Computed values

According to DFT-PBEsol, BaLa3Pd [I4mm] has a density of states N(E) averaged over approximately E_F ± 0.2 eV of 1.983 states/eV per atom, a free-carrier plasma energy averaged over all directions of 2.368 eV, an in-plane Drude plasma frequency of 2.436 eV, a Drude plasma energy ħω_p along the c axis of 2.227 eV, a ρ × λ (directional average) of 19.25 10⁻¹⁶ Ω m² and a bulk resistivity × MFP, basal plane of 18.08 10⁻¹⁶ Ω m².
According to DFT-PBEsol, tetragonal VRu2Zn [P4/mmm] has a density of states N(E) averaged over approximately E_F ± 0.2 eV of 0.686 states/eV per atom, a Fermi velocity averaged over the Fermi surface of 3.504 10⁵ m/s, a polycrystalline shear modulus in the Voigt-Reuss-Hill approximation of 92.36 GPa, an isotropic Young's modulus in the Voigt–Reuss–Hill (VRH) scheme of 245.9 GPa, a C11 of 370.9 GPa and a C12 of 188.1 GPa.
According to DFT-PBEsol, tetragonal CuAuZnPbSe4 [I-4] has a density of states N(E) averaged over approximately E_F ± 0.2 eV of 0.388 states/eV per atom.
At the DFT (LDA) level, MgZr2Sn [I4/mmm] shows a density of states N(E) averaged over approximately E_F ± 0.2 eV of 0.592 states/eV per atom and a Fermi velocity averaged over the Fermi surface of 4.297 10⁵ m/s.
At the LAK level, rhombohedral In4AlAsSb4 [R3m] shows a density of states N(E) averaged over approximately E_F ± 0.2 eV of 0.030 states/eV per atom.
According to hybrid DFT (HSE06), hexagonal Zr2S [P63/mmc] (+1.5% strain along [0001], no Poisson relaxation) has a density of states N(E) averaged over approximately E_F ± 0.2 eV of 0.337 states/eV per atom, a strain energy of 3.891 meV per atom and a uniaxial stress (+ tensile, − compressive) of 4.096 GPa.
At the WC level, monoclinic Au2Ge2BiSb [Pm] (-0.5% uniaxial deformation along [001]) shows a density of states N(E) averaged over approximately E_F ± 0.2 eV of 0.452 states/eV per atom.
According to vdW-DF3-opt2, monoclinic TiNbSe4 [P2/m] (under biaxial strain of +1% in the (001) plane) has a density of states N(E) averaged over approximately E_F ± 0.2 eV of 0.522 states/eV per atom, a strain energy of 1.935 meV per atom and a mean in-plane stress σ_∥ (positive = tensile) of 1.435 GPa.
At the DFT (r2SCAN) level, trigonal TiPtS2Se2 [P3m1] (-3% strain along [1-100], no Poisson relaxation) shows a density of states N(E) averaged over approximately E_F ± 0.2 eV of 0.115 states/eV per atom.
According to mBEEF, hexagonal La2GaAl2Ge [P-6m2] (under biaxial strain of +0.5% in the (0001) plane) has a density of states N(E) averaged over approximately E_F ± 0.2 eV of 0.409 states/eV per atom and a mean in-plane stress σ_∥ (positive = tensile) of 0.814 GPa.
According to vdW-DF2, tetragonal Sc4ZrCu [P4/mmm] has a density of states N(E) averaged over approximately E_F ± 0.2 eV of 1.491 states/eV per atom.
At the SCAN level, tetragonal CoRh2Pd [I-4m2] shows a density of states N(E) averaged over approximately E_F ± 0.2 eV of 1.199 states/eV per atom, a Fermi velocity averaged over the Fermi surface of 2.651 10⁵ m/s, a spin polarization near the Fermi level of 0.70 % and a largest atomic spin magnetic moment of 2.257 μB.
At the BLYP level, tetragonal TaMoN [P4/nmm] shows a density of states N(E) averaged over approximately E_F ± 0.2 eV of 0.274 states/eV per atom.
At the vdW-DF3-opt2 level, tetragonal Co2VSi2 [I4/mmm] shows a density of states N(E) averaged over approximately E_F ± 0.2 eV of 0.711 states/eV per atom.
According to r²SCAN+D3(BJ), monoclinic CaCu2Sn2 [C2/m] has a density of states N(E) averaged over approximately E_F ± 0.2 eV of 0.346 states/eV per atom.
According to DFT (LDA), trigonal Ta2WSiC4 [P3m1] has a density of states N(E) averaged over approximately E_F ± 0.2 eV of 0.495 states/eV per atom.